{"formula": "Mn2Rh2H (manganese rhodium hydride)", "sg": "Cmce", "xc": "r2SCAN meta-GGA", "cell volume per atom [Å³ per atom]": 12}
{"formula": "AlTiTaN4", "sg": "I4/mmm", "xc": "r2SCAN meta-GGA", "cell volume per atom [Å³ per atom]": 10}
{"formula": "ScHfCr3As5 (scandium hafnium chromium arsenide)", "sg": "R3m", "xc": "r2SCAN meta-GGA", "cell volume per atom [Å³ per atom]": 18}
{"formula": "Y2IrO5 (yttrium iridium oxide)", "sg": "C2/c", "xc": "r2SCAN meta-GGA", "cell volume per atom [Å³ per atom]": 12}
{"formula": "K2Ba2SCl4", "sg": "Pm", "xc": "r2SCAN meta-GGA", "cell volume per atom [Å³ per atom]": 32}
{"formula": "V2OCl4", "sg": "P4_2/m", "xc": "r²SCAN+U+rVV10", "cell volume per atom [Å³ per atom]": 20}
{"formula": "TeI2", "sg": "P42/mnm", "xc": "r²SCAN+rVV10", "cell volume per atom [Å³ per atom]": 48}
{"formula": "MgAu2S2 (magnesium gold sulfide)", "sg": "I4_1/amd", "xc": "r²SCAN+rVV10", "cell volume per atom [Å³ per atom]": 20}
{"formula": "KNaMo2O6 (potassium sodium molybdenum oxide)", "sg": "P4/mmm", "xc": "r2SCAN meta-GGA", "cell volume per atom [Å³ per atom]": 12}
{"formula": "MnCrAsF", "sg": "Pmmn", "xc": "r²SCAN+rVV10", "cell volume per atom [Å³ per atom]": 14}
{"formula": "Al2InBS6", "sg": "P3_1", "xc": "r2SCAN meta-GGA", "cell volume per atom [Å³ per atom]": 20}
{"formula": "SbB2O3F3", "sg": "Cm", "xc": "r²SCAN+rVV10", "cell volume per atom [Å³ per atom]": 11}